1. SrLaNiCu2 [Cmcm], (010) face, spin-restricted: r2SCAN surface energy 0.70 J/m2